Calculations on Re on Si's site in α-Si3N4 (space group P31c) (on the 6c site with 4 N neighbours at a mean 1.74 Å) with r2SCAN meta-GGA (remark: the spin is unsure) yield a m_loc(Re), q = 0, PAW-sphere projection of 0.80 μB.